Within DFT (PBEsol), Ni replacing Al in orthorhombic AlCuHg$_2$Te$_4$ (space group No. 31) (1 in 4) (remark: doubtful) is found to have an energy of substitution of 1.4 eV. Ag replacing Cu in tetragonal AsCuO$_4$ (space group No. 82) (1 in 4) was studied in DFT (PBEsol), where its energy of substitution equals 1.0 eV. Within DFT (LDA), Br replacing S in hexagonal STi (space group No. 187) (1 in 18) (remark: doubtful: it includes the strain energy of another functional's geometry) is found to have an energy of substitution of 2.2 eV. Within AM05, As replacing Se (site 4 of 4) in monoclinic Mg$_3$Pb$_4$S$_3$Se$_4$ (space group No. 8) (1 in 12) (remark: doubtful: it includes the strain energy of another functional's geometry) is found to have an energy of substitution of 1.8 eV. Si replacing As in orthorhombic As$_2$NaPtRb (space group No. 63) (1 in 16) was studied in DFT (r2SCAN), where its energy of substitution equals 0.7 eV. Within hybrid DFT (HSE06), Ge replacing O (4-fold site) in perovskite GaO$_3$Y (space group No. 62) (1 in 24) is found to have an energy of substitution of 9.9 eV. Au substituting for Ge in GeAs2Te4 (space group R-3m) (1 in 4) was studied in rVV10, where its energy of substitution equals 0.4 eV. Within DFT (r2SCAN), S substituting for O (site 2 of 2) in Ta2VO6 (space group P42/mnm) (1 in 24) (remark: not the ground state) is found to have an energy of substitution of 4.7 eV. Si substituting for Sn (site 1 of 2) in YRu4Sn6 (space group I-42m) (1 in 18) was studied in hybrid DFT (HSE06), where its energy of substitution equals -0.2 eV. Within DFT (PBEsol), Mg replacing Pd (site 1 of 2) in TiAl3-type Pd$_3$Ta (1 in 27) is found to have an energy of substitution of 0.7 eV. Ag replacing Mg (next to 6 Mg and 8 Sc) in orthorhombic AlMg$_5$Sc$_6$ (space group No. 65) (1 in 15) was studied in hybrid DFT (HSE06), where its energy of substitution equals -0.4 eV. Within N12, As replacing Si (5-fold site) in orthorhombic CuLa$_2$Pt$_4$Si$_3$ (space group No. 21) (1 in 9) (remark: doubtful: it includes the strain energy of another functional's geometry) is found to have an energy of substitution of 0.5 eV. Within r²SCAN+D4, As substituting for N (next to 3 Ga and 1 In) in In4Ga3AlN8 (space group Cmm2) (1 in 16) is found to have an energy of substitution of 2.2 eV. In replacing Sc in hexagonal SSc (space group No. 194) (1 in 16) was studied in SOGGA, where its energy of substitution equals 4.4 eV. Within hybrid DFT (HSE06), Gd replacing Ti in B1 CTi (1 in 16) (remark: doubtful: it includes the strain energy of another functional's geometry) is found to have an energy of substitution of 4.7 eV. Within DFT (PBEsol), P replacing N in monoclinic Ba$_3$F$_3$N (space group No. 11) (1 in 4) is found to have an energy of substitution of -0.4 eV.